rutile GeO2 [P42/mnm, #136], complex of a substitutional As impurity at the Ge site and a substitutional Si impurity at the Ge site, charge +1, atom: Si with 6 O at 1.79 to 1.93 Å, part of the defect by PBEsol ΔSCF on r²SCAN geometries (remark: such values missed their lab check; the frozen core may make Si's shifts 10 to 20% too large) -> core-level Si 2p binding-energy shift (relative to Si on Ge's site at charge 0) 0.31 eV
baddeleyite-type HfO2, complex of a substitutional Lu impurity at the Hf site and an O vacancy, charge 0, spin 1/2, on the O site with 3 Hf at a mean 2.08 Å, about C1 symmetry, nucleus: Lu with 6 O at 2.13 to 2.27 Å, part of the defect, 4.05 Å from the atom with the most spin by r²SCAN on HSE06 geometries (remark: the isotropic part lacks core polarization) -> isotropic ¹⁷⁵Lu hyperfine coupling a 323 MHz, axial ¹⁷⁵Lu hyperfine coupling b (A∥ = a + 2b) 24.0 MHz